Calculated properties

NbO-type WN by r2SCAN → net spin moment 0.00 μB per atom
4H-SiC co-doped with Be (10^19.5 cm⁻³) and N (10^19.5 cm⁻³) and grown at 2175 °C with an anion share of 1 by VASP (PBEsol) → acceptor energy level 0.251 eV, log₁₀ solid solubility (cm⁻³) 19.18, chemical-potential supersaturation 0.115 eV
Pt$_3$Tl (Pm$\bar{3}$m, No. 221) by r2SCAN+rVV10 → net spin moment 0.00 μB per atom
AgAl$_5$S$_8$ (P4$_3$32, No. 212) by HSE06 → theoretical E$_g$^dir 2.16 eV
ScInF6(01-12) surface (R-3, No. 148), against: GaAs by r2SCAN+rVV10 → ionization energy calculated with the slab's functional 11.11 eV, E$_{vac}$ − E$_{CBM}$ with the slab's XC functional 4.28 eV
GdPd$_2$Ga$_3$ (P6/mmm, No. 191) by r2SCAN (remark: the magnetic order is undecided) → largest local moment 7.09 μ_B, magnetization 0.00 T, Fermi-level spin polarization magnitude 0.0 %, energy change from FM to the most stable non-FM ordering -3 meV per magnetic atom
LaMgSi (0 0 1) (I4/mmm, No. 139) by r2SCAN → specific surface energy 0.60 J/m2
RbSnTeCl (Pmn2$_1$, No. 31) by HSE06 → enthalpy of formation -1.13 eV/atom